Simulation summary

cubic SrO(100)/tetragonal ZnGa$_2$S$_4$(100) stack by r2SCAN+rVV10 with HSE06 band edges => valence band discontinuity ΔE$_v$ (positive if higher in the film) 2.16 eV, conduction band discontinuity ΔE$_c$ (positive if higher in the film) 3.37 eV
cubic RbF(100) on an orthorhombic Ta$_3$N$_5$(001) substrate by r2SCAN+rVV10 => W$_{sep}$ 0.978 J/m2, shortest distance across the interface 2.07 Å, interface dipole barrier -2.13 eV
cubic Mg$_2$Si(111)/cubic Si(111) stack by r2SCAN+rVV10 with HSE06 band edges => valence band discontinuity ΔE$_v$ (positive if higher in the film) 0.118 eV, conduction band discontinuity ΔE$_c$ (positive if higher in the film) -0.460 eV; vs experiment: Mg2Si on Si: Schottky barrier for electrons 0.52 eV (heavily doped n-type, annealed 300 C, contact resistivity versus doping)
LaRuSi (space group P4/nmm) by r²SCAN => K$_0$ 70 GPa
1L PtSe$_2$ contacted by Tl(10$\bar{1}$0) by r2SCAN+rVV10 => work of separation without relaxation 0.530 J/m2, height of the monolayer above the substrate surface 2.74 Å, WF of the contact 3.68 eV, vacuum-level shift ΔE$_{vac}$ upon sheet adsorption 1.00 eV
Cd9O2S7 (space group P21) by an estimate of the branch point (r2SCAN+rVV10) => branch-point energy E$_{BP}$ above the valence-band edge 1.50 eV
WTe$_3$O$_{12}$ (space group P$\bar{1}$) by r2SCAN+rVV10 => K$_0$ 105 GPa
cubic Fe(111)/hexagonal CdBr$_2$(0001) [4H polytype] by r2SCAN+rVV10 with HSE06 band edges (remark: this method failed a lab check: a barrier's change between two metals on one substrate) => electron injection barrier 0.0573 eV, hole injection barrier 3.83 eV
YNi$_2$Si$_2$ (space group P4/nmm) by r²SCAN => magnetic moment per atom 0.00 Bohr magnetons per atom
hexagonal Al$_5$C$_3$N(0001)/cubic GaN(111)A stack by r2SCAN+rVV10 with HSE06 band edges => valence band discontinuity ΔE$_v$ (positive if higher in the film) 0.981 eV, conduction band discontinuity ΔE$_c$ (positive if higher in the film) 0.278 eV
cubic InP(110)/cubic ZnGa$_2$O$_4$(110) stack by r2SCAN+rVV10 with HSE06 band edges => valence band discontinuity ΔE$_v$ (positive if higher in the film) 2.44 eV, conduction band discontinuity ΔE$_c$ (positive if higher in the film) -0.598 eV
trigonal MgO$_2$H$_2$(0001)/tetragonal CaZnF$_4$(101) stack by r2SCAN+rVV10 with HSE06 band edges => valence band discontinuity ΔE$_v$ (positive if higher in the film) 1.59 eV, conduction band discontinuity ΔE$_c$ (positive if higher in the film) 0.311 eV
cubic Al(111) on a rhombohedral Ti$_2$O$_3$(0001) substrate by r2SCAN+rVV10 => shortest distance across the interface 2.67 Å
antiperovskite Ca$_3$SnO (space group Pm$\bar{3}$m), species: Al, start: crystal by GGA-PBEsol => energy liberated by reaction with solid Al 0.04 eV per Al atom, first-stage gravimetric Al uptake capacity 42.3 %
pyrochlore Y2Hf2O7 (space group Fd-3m) by r²SCAN => K$_0$ 182 GPa
NiGe contact on ZnS(001) by r²SCAN => interfacial energy 1.37 J/m2
Pmmn Cu3Al(001) on Pmc21 AlGaN2(010) [wurtzite (10-10)] by r2SCAN+rVV10 (remark: this method failed a lab check: work of separation) => W$_{sep}$ 2.18 J/m2
Ru(0001) on MgWO4(010) (wolframite structure) by r2SCAN+rVV10 with HSE06 band edges => electron injection barrier 0.657 eV
cubic BeTe(110)/tetragonal BaTiO$_3$(110) stack by r2SCAN+rVV10 with HSE06 band edges => valence band discontinuity ΔE$_v$ (positive if higher in the film) 3.39 eV, conduction band discontinuity ΔE$_c$ (positive if higher in the film) 2.49 eV
cubic CaF$_2$(111)/rhombohedral KLuS$_2$(0001) stack by r2SCAN+rVV10 with HSE06 band edges => valence band discontinuity ΔE$_v$ (positive if higher in the film) -6.75 eV, conduction band discontinuity ΔE$_c$ (positive if higher in the film) -0.542 eV
cubic BaF$_2$(110)/rhombohedral B$_6$As(10$\bar{1}$1) stack by r2SCAN+rVV10 with HSE06 band edges => valence band discontinuity ΔE$_v$ (positive if higher in the film) -1.54 eV, conduction band discontinuity ΔE$_c$ (positive if higher in the film) 3.90 eV
R32 Ni3Se2(01-12) on Pnma NiSi(111) by r2SCAN+rVV10 => shortest distance across the interface 2.18 Å
hexagonal Cr$_2$AlC(0001) on a tetragonal Zr$_3$Ge(100) substrate by r2SCAN+rVV10 => W$_{sep}$ 3.94 J/m2, shortest distance across the interface 2.30 Å, contact potential difference V$_{CPD}$ 1.18 eV
cubic TaN(100) on a hexagonal LiO(10$\bar{1}$2) substrate by r2SCAN+rVV10 (remark: this method failed a lab check: work of separation) => W$_{sep}$ 6.35 J/m2